Computed values

β-phase Ga2O3 (C2/m) doped on Ga sites to Lu/(Lu + Ga) = 1.67 at.% (6.3×10²⁰ Lu atoms/cm³), r2SCAN cell dimensions of the dopant-free crystal, periodic neutral dopants on 6-coordinate sites with O ligands, spin-orbit effects excluded / DFT-r2SCAN (remark: the same calculation in HSE06 missed its lab check) / theoretical shift in bandgap energy from the undoped to the doped crystal (host-like band edges): 0.064 eV
2H-WS2 (P63/mmc) with V on 3.12% of the W sites (5.7×10²⁰ cm⁻³), bulk layered crystal, periodic array of neutral dopants, at the undoped r2SCAN+rVV10 lattice, no spin-orbit coupling / LAK on r²SCAN+rVV10 geometries (remark: the same calculation in HSE06 missed its lab check) / theoretical shift in bandgap energy from the undoped to the doped crystal (host-like band edges): -0.048 eV
GaP (F-43m) with Si on 6.25% of the Ga sites (1.5×10²¹ cm⁻³), periodic array of neutral dopants, at the undoped r2SCAN lattice, no spin-orbit coupling / TASK on r²SCAN geometries (remark: the same calculation in HSE06 missed its lab check) / theoretical shift in bandgap energy from the undoped to the doped crystal (host-like band edges): -0.085 eV
wurtzite CdS (P63mc) with Ga on 2.78% of the Cd sites (5.5×10²⁰ cm⁻³), periodic array of neutral dopants, at the undoped r2SCAN+rVV10 lattice, no spin-orbit coupling / TASK on r²SCAN geometries (remark: the same calculation in HSE06 missed its lab check) / theoretical shift in bandgap energy from the undoped to the doped crystal (host-like band edges): -0.118 eV
InP (F-43m) with Zr on 3.12% of the In sites (6.1×10²⁰ cm⁻³), periodic array of neutral dopants, at the undoped r2SCAN+rVV10 lattice, site symmetry -42m, no spin-orbit coupling / LAK on r²SCAN geometries (remark: the same calculation in HSE06 missed its lab check; another form is close in energy, and other methods may prefer it; other states lie between the host-like edges) / theoretical shift in bandgap energy from the undoped to the doped crystal (host-like band edges): 0.139 eV
InAlP2 (P-4m2) with Si replacing 6.25% of the P atoms, i.e. 1.4×10²¹ Si atoms per cm³, ordered alloy, periodic dopants in charge state q = 0, undoped lattice parameters from r2SCAN, w/o SOC / DFT-r2SCAN (remark: the same calculation in HSE06 missed its lab check) / theoretical shift in bandgap energy from the undoped to the doped crystal (host-like band edges): -0.228 eV
GaN (P63mc) with Cl on 1.39% of the N sites (6.1×10²⁰ cm⁻³), periodic array of neutral dopants, at the undoped r2SCAN lattice, no spin-orbit coupling / LAK on r²SCAN geometries (remark: the same calculation in HSE06 missed its lab check) / theoretical shift in bandgap energy from the undoped to the doped crystal (host-like band edges): -0.033 eV
AlAs:Ge (F-43m, N_Ge = 6.8×10²⁰ cm⁻³, 3.12% of As sites), periodic neutral impurities, r2SCAN lattice of the undoped host, spin-orbit coupling neglected / HSE06 on r²SCAN geometries (remark: this method missed its lab check) / theoretical shift in bandgap energy from the undoped to the doped crystal (host-like band edges): -0.164 eV
InGaZnO4 (R3m) with B on 11.1% of the In sites (1.4×10²¹ cm⁻³), crystal with Ga and Zn in separate layers, periodic array of neutral dopants, at the undoped r2SCAN lattice, site symmetry m, no spin-orbit coupling / TASK on r²SCAN geometries (remark: the same calculation in HSE06 missed its lab check; another form is close in energy, and other methods may prefer it) / theoretical shift in bandgap energy from the undoped to the doped crystal (host-like band edges): -0.050 eV
GaP:S (F-43m, N_S = 3.9×10²⁰ cm⁻³, 1.56% of P sites), periodic neutral impurities, r2SCAN lattice of the undoped host, spin-orbit coupling neglected / TASK on r²SCAN geometries (remark: the same calculation in HSE06 missed its lab check) / theoretical shift in bandgap energy from the undoped to the doped crystal (host-like band edges): -0.012 eV
In2O3 in the Ia-3 structure with 3.12% substitution of In by Mn (9.5×10²⁰ cm⁻³), charge-neutral periodic doping, site bonded to 6 oxygen atoms, cell fixed to the undoped r2SCAN lattice, dopant site symmetry 2, no spin-orbit interaction / LAK on r²SCAN geometries (remark: not checked against measurements; another form is close in energy, and other methods may prefer it; other states lie between the host-like edges) / theoretical shift in bandgap energy from the undoped to the doped crystal (host-like band edges): 0.059 eV